HSE06 hybrid DFT run on amorphous germanium-arsenic-selenium (9 at.% Ge, 8 at.% As and 83 at.% Se) (remark: a learned potential made the glass) finished: computed E_g excluding tail states = 2.282 eV
r²SCAN with HSE06's shift run on amorphous Hf-Al-O (cation ratio Hf:Al = 56:44) (remark: a learned potential made the glass) finished: computed optical band gap (Tauc) = 5.683 eV, refractive index at 633 nm = 1.956
r²SCAN+rVV10 run on amorphous Sn-Mg-Si-O (cation ratio Sn:Mg:Si = 66:25:9) (remark: a learned potential made the glass; this method failed its lab check; its conductivities tend to be low) finished: Allen–Feldman thermal conductivity κ_AF at room temperature = 0.807 W m⁻¹ K⁻¹, thermal diffusivity α at room temperature = 0.330 mm²/s
r²SCAN+rVV10 run on amorphous Zn-In-Ga-Si-O (cation ratio Zn:In:Ga:Si = 69:20:6:5) (remark: a learned potential made the glass; this method failed its lab check; its conductivities tend to be low) finished: Allen–Feldman thermal conductivity κ_AF at room temperature = 0.738 W m⁻¹ K⁻¹, thermal diffusivity α at room temperature = 0.282 mm²/s